First-principles data

When the reaction Si-Si + H2S → Si-SH + H-Si of one molecule with one Si-Si bond in amorphous hydrogenated silicon carbide (a-SiC:H) containing 42 at.% hydrogen (Si40C44H60 model) (for a typical Si–Si bond of 2.47 Å, with 3 C and 1 Si neighbors on the attacked atom and 3 C and 1 Si on the leaving atom, whose other bonds make angles of 101°, 110° and 119° with this bond) is calculated with transition-state theory on r2SCAN+rVV10 (remark: not checked against measurements; the glass is a bond-switching model; no tunnelling or back reaction), the log10(A/s⁻¹) at 900 °C (ZPE term included in A) is 13.5.
We ran transition-state theory on r2SCAN+rVV10 on the reaction Si-Si + H2 → Si-H + H-Si of one molecule with one Si-Si bond in Si-rich a-SiN:H with 13 at.% H (Si52N56H16 model) (at one 2.37 Å bond picked as typical, with the attacked Si bonded to 2 N and 2 Si, and the leaving Si to 1 H, 2 N and 1 Si at angles of 100°, 114° and 119° to the bond) (remark: not checked against measurements; the glass is a bond-switching model; other bonds change too; the highest of 2 saddles; a higher saddle may lie on the way; no tunnelling or back reaction) and found that its log10(A/s⁻¹) at 900 °C (ZPE term included in A) is 10.9.
When the reaction P=O + H2 → P(H)-OH of one molecule with one P=O bond in borophosphosilicate glass (Si28B6P4O75, B:P:Si = 3:2:14) (at one 1.46 Å bond picked for a low transition state, with the attacked P bonded to O at 1.46, O at 1.56, O at 1.57 and O at 1.58 Å, and the double bond's O to 1 P) is calculated with transition-state theory on r2SCAN+rVV10 (remark: not checked against measurements; the glass is a bond-switching model; other bonds change too; the highest of 2 saddles; no tunnelling or back reaction), the log10(A/s⁻¹) at 900 °C (ZPE term included in A) is 11.7.